DFT results

We ran HSE12 on the monoclinic Zn2AuPd8(001) surface (C2/m, #12) (17.8 Å thick film) and found that its electron work function is 4.6 eV.

When tetragonal In3PtY4 (P4/mmm, #123) is calculated with r²SCAN+SOC, the average DOS within approximately ±0.2 eV of the Fermi level is 0.562 states/eV per atom.

When rhombohedral In3MgLa4 (R-3m, #166) is calculated with DFT-PBEsol, the calculated energy band gap is 0.0 eV.

When the Sn_Al defect (site 1 of 2) in tetragonal ordered Ga0.4Al0.6N (I-4m2, #119) (site fraction 1/15) is calculated with DFT-HSE06 (remark: doubtful: it includes the strain energy of another functional's geometry), the substitution energy E_sub is 5.8 eV.

When Fe2Co2Ge (R-3m) is calculated with PBEsol+DMFT, the maximum long-time d-shell magnetic moment in the paramagnetic phase is 2.255 Bohr magnetons and the instantaneous d-shell moment (maximum over sites) is 2.562 Bohr magnetons.

We ran r²SCAN+SOC on the Sc_Fe defect in tetragonal iron trigallide (FeGa3) (P42/mnm, #136) (site fraction 1/8) and found that its calculated energy gap between occupied and unoccupied states is 0.000 eV.

We ran GAM on the hexagonal Al3NiY3Ge2(10-10) surface (P-62m, #189) (6.0 Å thick film) and found that its electron work function is 3.3 eV.

When CaMnRuSi2 (I-4m2) is calculated with BEEF-vdW, the net magnetization is 0.5 Bohr magnetons per atom.

When the rhombohedral CrAgTe2(11-20) surface (R-3m, #166) (3.9 Å thick film) is calculated with DFT-PBEsol (remark: doubtful), the average DOS within approximately ±0.2 eV of the Fermi level is 0.393 states/eV per atom.

We ran TM on the hexagonal Fr3OI(10-10) surface (P63/mmc, #194) (14.1 Å thick film) and found that its electron affinity χ is 1.8 eV.

When Ca2La2Pd2CuAg (Cm) is calculated with AM05 (remark: doubtful: it includes the strain energy of another functional's geometry), the E_form is -0.4 eV/atom.

We ran DFT (LDA) on the (100) surface of Ag2Te2Se (C2/m) (13.8 Å film) (remark: doubtful: it includes the strain energy of another functional's geometry) and found that its surface energy is 0.5 J/m^2.

We ran DFT-PBEsol on orthorhombic Co2ZrHf2Si3 (Cmcm, #63) and found that its average DOS within approximately ±0.4 eV of the Fermi level is 0.736 states/eV per atom.

When the trigonal Ni3CoRu2(11-20) surface (P3m1, #156) (7.8 Å thick film) is calculated with DFT-PBEsol, the electron work function is 4.6 eV.

When monoclinic CsTeSe3 (P21/c, #14) is calculated with PET-OMAD-S (machine-learned potential), the cell volume per atom is 32 A^3/atom.

When orthorhombic Ni3Co3Fe2B4 (Amm2, #38) is calculated with DFT-r2SCAN, the average DOS within approximately ±0.4 eV of the Fermi level is 0.621 states/eV per atom, the spin polarisation near the Fermi level is -52.42 % and the maximum spin magnetic moment on a single atom is 2.582 Bohr magnetons.